Simulation summary

MnIrCl6 (No. 225) was studied in r2SCAN, where its volume equals 28 Å³ per atom.
a L12 PdCu3(211) slab (No. 221) was studied in r2SCAN, where its work function equals 4.6 eV.